We ran PET-MAD-S 1.6+D3(BJ) (machine-learned potential) on a neutral monovacancy (VSe) in Se (elemental selenium) (P3$_{1}$21) (27-atom supercell, elemental reference states) (remark: doubtful: it relaxed to a cell whose proportions differ from the given one's by over 8%) and found that its formation energy is 1.19 eV.